{"formula": "GaN", "case": "Mo_i, charge +1, spin 1/2, about C3v symmetry, nucleus: Ga with 4 N at 1.92 to 2.00 Å and 1 Mo at 2.69 Å, 2.69 Å from the atom with the most spin, mean of 3 alike", "xc": "r2SCAN on HSE06 geometries", "remark": "the isotropic part lacks core polarization; in a test radical the isotropic part was over 25% off the all-electron value", "⁶⁹Ga isotropic hyperfine coupling [MHz]": 0.88, "b(⁶⁹Ga) (axial hf term, A∥ = a + 2b) [MHz]": -0.61}